## PbSe4Tl2Zr (C2/c)
r²SCAN+rVV10 results
EFG V_zz (Tl): -5.31 ×10²¹ V/m²
asymmetry parameter η of the Tl EFG tensor: 0.89
EFG V_zz (Pb): 2.98 ×10²¹ V/m²
asymmetry parameter η of the Pb EFG tensor: 0.92
EFG V_zz (Zr): 0.65 ×10²¹ V/m²
asymmetry parameter η of the Zr EFG tensor: 0.76

## Au2Mg8Rh (C2/m)
r2SCAN meta-GGA results
EFG V_zz (Rh): -2.35 ×10²¹ V/m²
asymmetry parameter η of the Rh EFG tensor: 0.16

## Al2CoNi (P4/mmm)
r2SCAN meta-GGA results
3d-projected electron count per Co site in the occupied bands: 8.1
mean energy of the filled cobalt 3d states measured from the Fermi level: -1.96 eV
3d-projected electron count per Ni site in the occupied bands: 8.9
mean energy of the filled nickel 3d states measured from the Fermi level: -2.42 eV
3p-projected electron count per Al site in the occupied bands: 2.4
mean energy of the filled aluminum 3p states measured from the Fermi level: -4.45 eV

## H12N8NiO6 (P-3c1)
r²SCAN+rVV10 results
EFG V_zz (Ni): 0.50 ×10²¹ V/m²
asymmetry parameter η of the Ni EFG tensor: 0.00
Ni NQCC (absolute value): 1.94 MHz
highest-frequency Ni NQR line: 0.971 MHz
EFG V_zz (O): 21.5 ×10²¹ V/m²
asymmetry parameter η of the O EFG tensor: 0.84

## In3TlY4 (P4/mmm)
r2SCAN meta-GGA results
ħω_p (intraband, unscreened): 3.67 eV
minimum unscreened plasma energy over polarizations: 3.43 eV
energy of the lowest plasmon mode: 12.10 eV
quasi-static Q_LSPR (−ε_1/ε_2) at 633 nm: 0.18
solar-weighted absorptance of an optically thick sample: 39 %
luminous transmittance of a 10 nm thick film: 19 %

## Sc2TaWC4 (P2/m)
r2SCAN meta-GGA results
reflectance at 450 nm: 41 %
reflectance at 550 nm: 45 %
reflectance at 633 nm: 46 %
reflectance at 650 nm: 46 %

## Au8In2Zn3 (Cmmm)
r2SCAN meta-GGA results
ρλ figure of merit along the worst transport axis: 11.9 ×10⁻¹⁶ Ω m²

## IrRh14Zn (Amm2)
r2SCAN meta-GGA results
average volume of rhodium atoms by Bader partitioning: 13.9 Å^3
average volume of iridium atoms by Bader partitioning: 15.8 Å^3
average volume of zinc atoms by Bader partitioning: 9.9 Å^3

## Cl6InMgNa (P-31c)
r²SCAN + spin-orbit coupling results
VB spin splitting: 0.00 meV
spin-splitting parameter α of the valence band: 0.00 eV Å
conduction-band spin splitting Δ_c: 0.00 meV
linear spin-splitting coefficient of the conduction band: 0.00 eV Å

## Ba2CeS4 (Pbam)
r²SCAN+rVV10 results
net spin moment: 0.00 Bohr magnetons per atom

## C16H12CoN2O6 (P2_1/c)
r²SCAN+rVV10 results
2p-projected electron count per C site in the occupied bands: 2.5
C 2p-band center vs. VBM (occupied states): -5.45 eV
2p-projected electron count per O site in the occupied bands: 4.8
O 2p-band center vs. VBM (occupied states): -5.09 eV

## AgMg2Y3 (P4/mmm)
r2SCAN meta-GGA results
EFG V_zz (Mg): 0.20 ×10²¹ V/m²
asymmetry parameter η of the Mg EFG tensor: 0.00
Mg NQCC (absolute value): 0.951 MHz
highest-frequency Mg NQR line: 0.285 MHz
EFG V_zz (Ag): -3.35 ×10²¹ V/m²
asymmetry parameter η of the Ag EFG tensor: 0.00

## IrRh5 (Amm2)
r2SCAN meta-GGA results
4d-projected electron count per Rh site in the occupied bands: 8.1
mean energy of the filled rhodium 4d states measured from the Fermi level: -3.28 eV
5d-projected electron count per Ir site in the occupied bands: 7.8
mean energy of the filled iridium 5d states measured from the Fermi level: -3.87 eV

## divanadium hydride (C2/m)
r2SCAN meta-GGA results
density of states at the Fermi energy: 0.71 per eV per atom

## Al11Co4 (P-1)
r2SCAN meta-GGA results
lightness (L*): 76
a* value: 1
b*: 0.00
C* (CIELAB color): 1

## B10H4K4O19 (C2/c)
r²SCAN shifted to the HSE06 gap results
direct absorption onset at α = 1 μm⁻¹: 7.66 eV
calculated absorption onset relative to the band gap: 0.65 eV
direct absorption onset at α = 10 μm⁻¹: 8.70 eV
α at 589 nm (direct transitions only): 0.00 per μm
ideal PCE at 0.5 μm absorber thickness (direct transitions only): 0.0 %

## Cr2CsO8Th (P-1)
r²SCAN+U results
energy above the hull (EAH): 82 meV per atom
volumetric mass density: 3.96 g/cm3
SOC-corrected formation energy: -2.424 eV per atom

## AlS8W4 (F-43m)
r2SCAN meta-GGA results
ħω_p (intraband, unscreened): 1.04 eV
solar-weighted absorptance of an optically thick sample: 69 %
luminous transmittance of a 10 nm thick film: 47 %
interband ε_2 averaged over 800–2500 nm: 1.1

## kukharenkoite Ba2C3CeFO9
r²SCAN+U results
modulus of rigidity (G): 33.3 GPa
Young's modulus (Y): 86.4 GPa
Poisson ratio: 0.30
volumetric mass density: 4.71 g/cm3
bulk modulus: 70.7 GPa
universal anisotropy: 0.56
expt.: density 4.7 g/cm³ (kukharenkoite-(Ce))

## MnRh5Al4 (P4/mmm)
r2SCAN meta-GGA results
density of states at the Fermi energy: 0.16 per eV per atom

## GaTe6Y3 (Cmc2_1)
r²SCAN+rVV10 results
ratio of bulk modulus to shear modulus: 2.05
speed of longitudinal sound waves: 3.63 km/s
speed of sound (transverse waves): 1.97 km/s
v_m: 2.20 km/s
θ_D: 206 K
amorphous limit of the lattice thermal conductivity: 0.42 W/m-K

## AlIn3Rh4 (P4/mmm)
r2SCAN meta-GGA results
density of states at the Fermi energy: 0.28 per eV per atom

## InRhU (P-62m)
r2SCAN meta-GGA results
Fermi-level density of states g(E_F) in the presence of SOC: 0.87 per eV per atom

## As2Se3SnY6 (C2/m)
r²SCAN+rVV10 results
Bader partial charge averaged over Y sites: 1.75 e
Bader partial charge averaged over Sn sites: -1.95 e
Bader partial charge averaged over As sites: -1.96 e
Bader partial charge averaged over Se sites: -1.54 e

## CaPt2Zr (P4/mmm)
r2SCAN meta-GGA results
ħω_p (intraband, unscreened): 5.13 eV
minimum unscreened plasma energy over polarizations: 4.59 eV
energy of the lowest plasmon mode: 12.23 eV
quasi-static Q_LSPR (−ε_1/ε_2) at 633 nm: 0.31
solar-weighted absorptance of an optically thick sample: 42 %
luminous transmittance of a 10 nm thick film: 38 %

## Ge4Ni15Ti (P4/mmm)
r2SCAN meta-GGA results
real part of the dielectric function at 633 nm: -14
imaginary part of the dielectric function at 633 nm: 29

## dicesium nickel ferrocyanide (Fm-3m)
HSE06 hybrid DFT results
calculated band gap: 5.30 eV

## Ag6Ga12In (R-3m)
r2SCAN meta-GGA results
4d-projected electron count per Ag site in the occupied bands: 9.7
mean energy of the filled silver 4d states measured from the Fermi level: -5.57 eV
5s-projected electron count per In site in the occupied bands: 1.0
mean energy of the filled indium 5s states measured from the Fermi level: -5.71 eV
5p-projected electron count per In site in the occupied bands: 1.9
mean energy of the filled indium 5p states measured from the Fermi level: -3.62 eV

## Y6GaSe3S2 (C2/m)
r2SCAN meta-GGA results
shortest Y–Ga bond length: 2.79 Å
shortest Y–S bond length: 2.80 Å
shortest Y–Se bond length: 2.92 Å

## As3La8NTe4 (R-3m)
r²SCAN+rVV10 results
ε″ (interband, 3 eV): 6.3
ε″ (interband, 5 eV): 8.9

## Ca2O6PuSr (R3)
r²SCAN shifted to the HSE06 gap results
direct absorption onset at α = 1 μm⁻¹: 2.79 eV
calculated absorption onset relative to the band gap: 0.03 eV
direct absorption onset at α = 10 μm⁻¹: 4.19 eV
α at 589 nm (direct transitions only): 0.00 per μm
ideal PCE at 0.5 μm absorber thickness (direct transitions only): 3.1 %

## RhTa6W5 (Immm)
r2SCAN meta-GGA results
density of states at the Fermi energy: 0.45 per eV per atom